Calculated properties

At the harmonic transition-state theory on optB88-vdW//rev-vdW-DF2 level, the reaction MoI4* → MoI3* + I* on Mo(110) precovered with 10.7 O per nm² (1.12 nm² cell) (remark: the same calculation in rev-vdW-DF2 missed its lab check on clean surfaces' barriers; the layer rearranges into a higher form than its reference, and a lower one may exist; it may split as it lands; the layer has a lower arrangement that the search missed; the saddle has no imaginary mode on a rigid slab; may be too fast, as any rise to the separated fragments isn't counted) shows a log10 of the forward rate constant in s⁻¹ at 200 °C of 3.7, a log10 of the forward rate constant in s⁻¹ at 300 °C of 5.3 and a log10 of the forward rate constant in s⁻¹ at 400 °C of 6.4. At the r²SCAN with semicore states level, an O atom (bonded to 1 In and 2 Zn at 1.89 to 2.11 Å) in non-crystalline In-Zn oxide of metal composition In:Zn = 1:1 (pristine, quenched model 7) (remark: such values missed their lab check; a learned potential made the glass) shows a ¹⁷O quadrupolar coupling constant C_Q of -4.41 MHz. At the HSE06-D3(BJ)//r²SCAN+rVV10 level, the reaction O-SiH3* + H2O → O-SiH2(OH)* + H2 (co-reactant's ligand exchange; following O-H* + SiH3(NiPr2) → O-SiH3* + HNiPr2; the grafted Si is bonded to one O of the surface) on hydroxylated Al2O3(0001) of the α phase, with 15.3 bridging OH groups per nm² (simulation box cross-sectional area: 1.37 nm2) shows an energy of the slab's lowest unoccupied state relative to the vacuum level after reaction and removal of any gas-phase product of -0.89 eV. According to r²SCAN-D4/SMD//B3LYP-D4, the aqueous oxidation of the Si-H bond of SiF3-H by H2O2 with HCl (3 further explicit waters, etchant at 1 mol/L, its parts already together, multistep oxidation) (remark: this method missed its lab check; in ωB97M-V/SMD it lies below a neighboring minimum, so is no barrier from that side) has a Gibbs energy of activation for TS1 measured from the separated reactants (Si-O formation and H transfer, 25 °C) of 30.9 kJ/mol. According to DFT (LDA), gadolinium-doped wurtzite GaN (33.3% of cation sites) ((0001) layer under equibiaxial strain of +2%, one Ga32Gd16N48 special quasi-random cell, domain-wall-free polarity inversion through the h-BN-like layered structure) has a ferroelectric polarization Ps along c, half of the total reversal 2P_s of 98.9 μC/cm². At the r²SCAN ΔSCF level, a Zn atom (with a share of the trapped electrons; neighbours O at 1.93, 2.08 and 2.11 Å; nearest metal Ga at 2.39 Å; 1.62 Å from the defect) at an O vacancy with one H 2.4 Å away (charge -1; as H on metal; the missing O was bonded to 1 Ga and 2 Zn; the metals nearest to the vacant site are Ga at 1.4 Å, Zn at 1.6 Å, Zn at 1.7 Å, Ga at 3.3 Å and Ga at 3.4 Å) in amorphous Ga-Zn oxide (Ga:Zn = 1:1) (remark: not checked against measurements; a learned potential made the glass; metals trap two of the electrons; without the cell's charged background, about 0.2 eV higher per unit of positive charge) shows a Zn 2p core-level shift (CLS) from the mean Zn binding energy in the pristine film of 0.37 eV. At the binary-encounter-Bethe (BEB) theory on Hartree-Fock orbitals with an ωB97M-V threshold level, gaseous ZnH(SiH3) (name: hydrido(silyl)zinc) (remark: this method missed its lab check) shows a maximum total electron-impact ionization cross section of 7.94 Å². According to harmonic transition-state theory on RPBE//rev-vdW-DF2, the reaction SiH3Cl* → SiH2Cl* + H* on Si-terminated TaSi2(10-12) precovered with 7.9 CH3O per nm² (1.53 nm² cell) (remark: the surface itself rearranges; an adsorbed state may be short-lived; it may split as it lands; the layer has a lower arrangement that the search missed; the saddle has no imaginary mode on a rigid slab; the search may have missed a lower arrangement of the layer; may include a further rebuilding of the surface; the saddle is mainly another motion than the bond's breaking; the reactant is unbound in this method, so this means little) has a log10 of the forward rate constant in s⁻¹ at 200 °C of 11.1, a log10 of the forward rate constant in s⁻¹ at 300 °C of 11.4 and a log10 of the forward rate constant in s⁻¹ at 400 °C of 11.6. At the DFT (r2SCAN) level, a polar-face SiO2/4H-SiC structure with one Si atom near the interface replaced by Al (3.2 Å into the 4H-SiC from interface 1, the Si face, (0001), of 4H-SiC against SiO2, at a site bonded to 4 C, Fermi level at the VBM of 4H-SiC, against fcc Al and Si) (remark: one site in one model; not checked against measurements) shows a formation energy of the -1 charge state of 1.65 eV. According to DFT (r2SCAN), a single added water, H₂O or 2OH, in amorphous Ga–Zn–O (Ga:Zn = 1:2 at.) (at a site beside a void where it rests at charge 0 as two hydroxyls, with O bonded to Ga at 1.90 Å, Zn at 2.03 Å, Zn at 2.44 Å, and O bonded to Zn at 1.99 Å, Zn at 2.05 Å, Zn at 2.36 Å, Fermi level at the conduction band minimum, against water vapour) (remark: a learned potential made the glass; not checked against measurements, and a related check on crystals missed; without dispersion; one site in one model) has an energy required to form the defect in charge state 0 of -0.90 eV. According to r²SCAN+rVV10, the reaction O-H* + WF6 → O-WF5* + HF (first ligand exchange) on hydroxylated bixbyite Y2O3(111), with 3.1 bridging OH per nm² (1.94 nm² cell) (remark: not checked against measurements; other bonds change too) has an energy change on going from the separated reactants to the separated products of -2.25 eV, an energy of the adsorbed products relative to the separated reactants, before desorption of -3.31 eV and a desorption energy of the gaseous product of 1.06 eV. At the rev-vdW-DF2 level, the reaction SiBrI3* → SiI3* + Br* on Si-terminated ZrSi2(021) (axes c < a < b) (remark: this method missed its lab check; the surface itself rearranges; only an estimate, as no saddle converged) shows a transition-state energy referenced to the vapor-phase reactant of -0.93 eV. At the HSE06 on r²SCAN geometries level, an Ni atom inserted into amorphous MgSiO3 (mean over the most stable site of each cell) (remark: not checked against measurements; a learned potential made the glass; charge or spin leaves the guest in some cells; inside a band) shows a trap level Et − Ev (+3/+2) of -0.42 eV. At the ωB97M-V/SMD//B3LYP-D4 level, the aqueous cleavage of the Si-Ge bond of Si(GeH3)(OH)2-GeH3 (a cluster model of SiGe) by HF2⁻ (1 further explicit water, etchant at 1 mol/L, associative path) (remark: this method missed its lab check; with so few waters the separated reactants lie too high, so the etchant seems too reactive) shows a Gibbs free energy of association of the separated reactants into the reactant complex at 25 °C of 7.9 kJ/mol, a Gibbs free energy change at 25 °C from the separated reactants to transition state 1 (Si-F bond-forming step) of 45.2 kJ/mol, a Gibbs energy change from the separated reactants to the first intermediate (adduct) at 25 °C of 24.0 kJ/mol, a free energy of the second transition state (Si–Ge bond breaking) relative to the isolated reactants at 25 °C of 38.5 kJ/mol, a second-intermediate free energy referenced to the free reactants (bond broken, entering group bonded to the centre, 25 °C) of 15.2 kJ/mol and a ΔG‡ of TS3 (step with 2 H transfers) with respect to the separated reactants at 25 °C of 17.6 kJ/mol. At the DD-r²SCAN level, the S_{Si}-Pt_{Si} complex in elemental silicon (μ_tot(q = +1) = 1 μB, μ_tot(q = 0) = 2 μB) (remark: the spin is unsure; such values missed their lab check) shows a vertical PL energy, conduction band electron captured by the defect at q = +1 of 0.37 eV, a vertical photoionisation energy for electron release from charge state 0 of 0.61 eV, a vertical emission energy for radiative capture of a hole by the defect in charge state 0 of 0.54 eV and an optical ionization energy (vertical) for hole detrapping from charge +1 of 0.77 eV. According to rev-vdW-DF2, H loss from SiH3N(CH3)2* to give SiH2N(CH3)2* and H* on the Si-terminated (110) facet of Mo3Si already carrying 8.9 Si adatoms per nm² (slab area 1.35 × 10⁻¹⁴ cm² per cell) (remark: this method missed its lab check on clean surfaces' barriers) has an intrinsic activation energy of the surface step, from the adsorbed reactant of 0.49 eV and a transition-state energy referenced to the vapor-phase reactant of -0.45 eV. At the DFT (LDA) level, Y/V co-substituted Pca2₁ ZrO2 (Y on 6.25% of cation sites, V on 6.25% of cation sites) (σ = 0, Zr28Y2V2O64 SQS (one configuration), homogeneous P reversal through P4_2/nmc) (remark: the same calculation in r2SCAN+rVV10 missed its lab check; probably an upper bound; real films switch at far lower fields) shows an intrinsic Ec from the steepest slope of the path (forward) of 12.2 MV/cm and a backward-switching intrinsic Ec, from the steepest gradient of the energy–polarization path of 11.7 MV/cm. According to r²SCAN on HSE06 geometries, the V_{Hf}-W_{Hf} complex in ordered Hf0.5Zr0.5O2 (Pc, No. 7) (polar orthorhombic phase, Hf and Zr in alternate (001) planes, charge -3, spin 1/2, about C1 symmetry, nucleus: W with 7 O at 1.82 to 2.32 Å, part of the defect and with the most spin) has a Voronoi spin population of the atom of 0.718 electrons. According to LC-ωPBE-D3(BJ)/SMD//B3LYP-D4 with no outer waters, the aqueous conversion of [La(SO4)(OH)(H2O)6] (distorted dodecahedral, singlet, ligand bound by 1 sulfuryl O) to [La(SO4)(OH)(H2O)3] (octahedral, singlet, ligand bound by 2 sulfuryl O) (balanced by liquid water; ligand, in any protonation state: sulfate) (remark: not checked against measurements) has a Gibbs energy change under standard-state conditions at 25 °C of -13.5 kJ/mol. According to harmonic transition-state theory on rev-vdW-DF2, AlI2_ads → AlI_ads + I_ads on aluminum-terminated NiAl(100) (remark: this method missed its lab check on barriers) has a log10 of the reverse rate constant in s⁻¹ at 300 °C, per site at unit coverages of 6.5. According to LAK on r²SCAN geometries, an O atom (bonded to 2 In, 1 Ga and 1 Zn; 3.54 Å from the defect) at interstitial H (charge +1; as a hydroxyl; nearest metals Ga at 2.2 Å, Zn at 2.4 Å, Ga at 2.7 Å, In at 2.8 Å and In at 2.9 Å) in amorphous phase of In-Ga-Zn-O with 1:4:1 cation stoichiometry (remark: such values missed their lab check; a learned potential made the glass; the sign means little, as η is near 1) has a ¹⁷O quadrupolar coupling constant C_Q of -2.41 MHz. According to HISS + transition-state theory with a kT/h prefactor, a threefold-coordinated Si atom bonded to two O and one Si near the interface of SiO2 on Si0.75Ge0.25(110) strained to the in-plane lattice constant of Si (1.4 Å into the amorphous SiO2 from interface 1, total charge 0, reaction: Si-Cl + H2O → Si-OH + HCl) (remark: one path at one site in one model; a higher saddle may be missing; not checked against measurements) has a log10 of the zero-point-energy-corrected forward reaction frequency in Hz (s⁻¹) at 125 °C of -1.6, a log10 of the zero-point-energy-corrected forward reaction frequency in Hz (s⁻¹) at 400 °C of 4.5, a log10 k_−1 (k_−1 in s⁻¹, reverse step, ZPE-corrected) at 125 °C of -3.1 and a log10 k_−1 (k_−1 in s⁻¹, reverse step, ZPE-corrected) at 400 °C of 3.7. According to hybrid DFT (HSE06), S on O's site next to Sr on Hf's site in monoclinic HfO2 (P21/c) (charge -1, spin 1/2, on the O site with 3 Hf at a mean 2.08 Å, about C1 symmetry, nucleus: Sr with 6 O at 2.27 to 2.47 Å and 1 S at 2.92 Å, part of the defect, 2.92 Å from the atom with the most spin) (remark: this charge is never the stable one; the isotropic part lacks core polarization) has a strontium-87 Fermi-contact hyperfine coupling of -5.07 MHz and an axial part (A∥ − A_iso)/2 of the ⁸⁷Sr hyperfine interaction of -2.17 MHz. At the ωB97M-V/SMD//B3LYP-D4 level, the aqueous cleavage of the Mo-N bond of MoO2(OH)-NHMoO2OH (a cluster model of the oxidised surface of a nitride of Mo) by HCl (3 further explicit waters, etchant at 1 mol/L, its parts already together, a path on which the metal first binds the new group) (remark: this method missed its lab check; includes the metal's uptake of water; the metal may hold too few waters; forms with a further bridge, which can be much lower, were left out) shows a Gibbs free energy of association of the separated reactants into the reactant complex at 25 °C of -34.9 kJ/mol, a Gibbs free energy change at 25 °C from the separated reactants to transition state 1 (Mo-Cl bond-forming step) of -11.0 kJ/mol, a relative free energy of the pre-cleavage intermediate carrying a new non-aqua ligand on the metal (25 °C, sum of isolated reactants set to zero) of -30.8 kJ/mol, a Gibbs free energy of TS2 (Mo–N bond cleavage with H transfer) relative to the separated reactants at 25 °C of -7.9 kJ/mol and a Gibbs energy ΔG of the post-reactive complex relative to the reactants at infinite separation (25 °C) of -90.0 kJ/mol. At the DFT (r2SCAN) level, interstitial nitrogen near the Si(001)/SiO2 interface (model 2) (EF at the VBM of Si, vs. N2 molecules, 1.3 Å into the Si from interface 1, bonded to 3 Si (charge +1) and 3 Si (charge -1)) (remark: one site in one model; not checked against measurements) shows a formation energy of the +1 charge state of -0.73 eV. According to hybrid DFT (HSE06), Co_{i} in rhombohedral barium titanium oxide (R3m, No. 160) (remark: a lower state may be missing; this method missed its lab check on levels) has a zero-phonon line energy E_ZPL for capture of an electron by the defect with charge +3 of 2.32 eV, a Franck–Condon shift for electron capture at charge +3 of 0.84 eV, a ⟨ħω⟩ (e⁻ capture, initial q = +3) of 70 meV, a S (Huang–Rhys, lower bound) for e⁻ capture at q = +3 of 12.0, a classical electron capture barrier for charge state +3 of 0.65 eV and an emission maximum assuming radiative electron capture by a center of charge +3 of 1.48 eV. According to DD-RSH-CAM, Pt_{Mg} in ordered Mg0.125Zn0.875Se (F-43m, No. 216) (alloy with an ordered atomic arrangement) has a ZPL for capture of a valence-band hole (initial charge state -1) of 2.06 eV, a lattice relaxation energy for hole capture by the -1 charge state of 0.26 eV, a mean phonon energy Eph for capture of a hole by the -1 charge state of 23 meV, a S (Huang–Rhys, lower bound) for h⁺ capture at q = -1 of 11.6, a classical barrier for nonradiative hole capture in charge state -1 of 3.05 eV and a photoluminescence peak energy for radiative recombination of a valence-band hole with the defect in charge state -1 of 1.79 eV. According to r²SCAN+rVV10, the band of the antisymmetric deformation of CH3 bonded to O (2 modes per cell) at the reacting site before the step OMe* → H2C=O* + H* (earlier: OMe is adsorbed alone) on bare Ru(0001) (1.0 nm² cell) (remark: such values missed their lab check in r2SCAN+rVV10) has a harmonic freq. (intensity-weighted avg.) of 1464 cm⁻¹ and a harmonic band position after H → D exchange of 1058 cm⁻¹. According to harmonic transition-state theory on r²SCAN+rVV10//rev-vdW-DF2, the elementary step SiH3Cl* → SiH2Cl* + H* on CoSi(100) (Co/Si termination, Cl precoverage 8.5 nm⁻²) (slab area 1.17 × 10⁻¹⁴ cm² per cell) (remark: the same calculation in rev-vdW-DF2 missed its lab check on clean surfaces' barriers; the surface itself rearranges; an adsorbed state may be short-lived; the slab's lower magnetic state isn't used) has a log10 of the forward rate constant in s⁻¹ at 200 °C of 3.8, a log10 of the forward rate constant in s⁻¹ at 300 °C of 5.0 and a log10 of the forward rate constant in s⁻¹ at 400 °C of 5.9. At the DFT (r2SCAN) level, an O atom (bonded to 2 In, 1 Ga and 1 Zn; 2.22 Å from the defect) at an O vacancy with one H 4.0 Å away (charge -1; as H on metal; the missing O was bonded to 2 In and 2 Zn; the metals nearest to the vacant site are Ga at 1.6 Å, In at 1.6 Å, Zn at 2.1 Å, Ga at 3.2 Å and Zn at 3.4 Å) in amorphous phase of In-Ga-Zn-O with 3:1:1 cation stoichiometry (remark: not checked against measurements; a learned potential made the glass; it may ionize in a larger cell; metals trap two of the electrons, and in HSE06 such forms are almost never as stable as charge +1; without the cell's charged background, about 0.2 eV higher per unit of positive charge; with the core hole its sign may differ) shows an O 1s binding energy shift without final-state effects, relative to the O average in the defect-free film of 0.41 eV and a defect-induced initial-state shift in the O 1s binding energy of the same atom of 0.01 eV. According to DFT (r2SCAN), an O atom (bonded to 2 Ga and 1 Zn; 2.95 Å from the defect) at interstitial H (charge +1; as a hydroxyl; nearest metals Ga at 2.5 Å, In at 2.6 Å, In at 2.7 Å, In at 2.8 Å and In at 2.8 Å) in amorphous phase of In-Ga-Zn-O with 3:2:1 cation stoichiometry (remark: such values missed their lab check; a learned potential made the glass) has a ¹⁷O quadrupolar coupling constant C_Q of 5.09 MHz and a ηQ of 0.31. According to DFT (r2SCAN), an O atom (bonded to 1 In and 3 Zn; 2.67 Å from the defect) (the higher in coupling of 2 such) at an O vacancy with one H 4.2 Å away (charge -1; as H on metal; the missing O was bonded to 4 Zn; the metals nearest to the vacant site are Zn at 1.5 Å, Zn at 1.7 Å, In at 2.1 Å, Zn at 2.7 Å and Zn at 3.3 Å) in amorphous phase of In-Ga-Zn-O with 1:1:4 cation stoichiometry (remark: such values missed their lab check; a learned potential made the glass; it may ionize in a larger cell; metals trap two of the electrons, and in HSE06 such forms are almost never as stable as charge +1) has a ¹⁷O quadrupolar coupling constant C_Q of 2.71 MHz and a ηQ of 0.03.